{"formula": "interstitial oxygen near the 4H-SiC(11-20)/SiO2 interface", "case": "0.4 Å past interface 2 into the amorphous SiO2, for q = 0 bound to 1 C + 2 Si, for q = -2 bound to 2 Si", "xc": "HSE06", "remark": "one site in one model; its rebonding leaves an atom further out short of a bond; its depth differs with its charge; this method missed its lab check", "transition level above valence band of 4H-SiC (0/-1) [eV]": 1.81, "transition level below conduction band of 4H-SiC (0/-1) [eV]": 1.33, "transition level above valence band of amorphous SiO2 (0/-1) [eV]": 3.92, "transition level below conduction band of amorphous SiO2 (0/-1) [eV]": 3.55, "transition level above valence band of 4H-SiC (-1/-2) [eV]": 1.94, "transition level below conduction band of 4H-SiC (-1/-2) [eV]": 1.19}